Computed values

[HSE06 on r2SCAN+rVV10 geometries] freestanding Hf0.5Zr0.5O2 membrane with (001) faces and 6 cation layers, derived from the polar oIII polymorph (Pca2_1), Ps along c, interleaved Hf and Zr atomic layers, H⁺(ads) on the negative surface and NH2⁻(ads) on the positive, 1 each per 26 Å² cell (remark: not checked against measurements): surface energy γ (mean of both faces, relative to the crystal and free NH3 at 0 K) = 1.4 J/m², E_rel w.r.t. monoclinic P21/c bulk and NH3(g) at 0 K = 443.8 meV per cation, parent bulk phase energy with the monoclinic (P21/c) bulk set to zero = 67.1 meV per cation
[r2SCAN+rVV10] a free-standing (001) film of 12 cation layers cut from polar orthorhombic (Pca21) ZrO2, polar axis c, with 2 H2O taken up on each face and 1 × (H⁺ taken off on the positive face and H⁺ added on the negative face) per 27 Å² cell (remark: not checked against measurements): surface energy γ (mean of both faces, relative to the crystal and free H2O at 0 K) = -0.2 J/m², E_rel w.r.t. monoclinic P21/c bulk and H2O(g) at 0 K = 8.3 meV per cation, parent bulk phase energy with the monoclinic (P21/c) bulk set to zero = 34.8 meV per cation
[HSE06 on r2SCAN+rVV10 geometries] freestanding HfO2 membrane with (011) faces and 4 cation layers, derived from the polar oIII polymorph (Pca2_1), 3 adsorbed H2O per face in a 37 Å² cell, negative face given 1 H⁺ taken from the positive face, polar direction c (remark: not checked against measurements): surface energy γ (mean of both faces, relative to the crystal and free H2O at 0 K) = -0.1 J/m², E_rel w.r.t. monoclinic P21/c bulk and H2O(g) at 0 K = 19.7 meV per cation, parent bulk phase energy with the monoclinic (P21/c) bulk set to zero = 72.4 meV per cation, H2O uptake energy per cell with respect to the clean slab (negative values favor uptake) = -8.360 eV